Crystal & System & Method & Remark & Transition level above valence band of bixbyite In2O3 (+3/0) [eV] & Transition level above valence band of bixbyite In2O3 (0/-1) [eV] \\
\hline
N on O's site near the interface of amorphous Al2O3 on bixbyite In2O3(001) & 2.5 Å into the bixbyite In2O3 from interface 1 & TASK & one site in one model; the same calculation in HSE06 missed its lab check & 0.75 & 1.23 \\